First-principles data

B3LYP-D4/C-PCM with no outer waters run on [TeO(HO2)(OH)2]⁻(aq), seesaw, singlet, ligand bound by 1 O, protonated at O; ligand, in any protonation state: peroxide finished: Te–O(ligand) bond length = 2.187 Å, length of the terminal Te–oxo bond = 1.867 Å, d_min(Te–OH) = 2.015 Å, Te–OH bond length (max) = 2.088 Å